Computed values

crystal	space group	system	theory	remark	highest spin magnetic moment among all atomic sites [Bohr magnetons]	experiment
MoSn₃S₈	R-3m, rhombohedral	-	r²SCAN+rVV10	-	1.570	-
CsBeNiF6	Imma	-	r²SCAN	-	2.180	-
Mg₆MnCoO₈	P4/mmm, tetragonal	-	r²SCAN	-	4.400	-
AgCrTiS₄	P2/m, monoclinic	in the AgCrHfS₄ lattice	GGA-PBE	-	3.116	-
CaMnF₄	I4/mcm, tetragonal	-	PBEsol+U	-	4.734	-
Mg₁₄CuCoO₁₆	P4/mmm, tetragonal	biaxially strained by -4.5% in the (001) plane, cell otherwise fixed	GGA-PBE	-	0.472	-
LaFeO3	Pm-3m	-	HSE	-	4.249	LaFeO3 (Pnma): ordered moment = 4.6 μB (for Fe)
CoSbO₄	I-4m2, tetragonal	(100)-plane biaxial strain: -0.8%	LDA	doubtful	0.541	-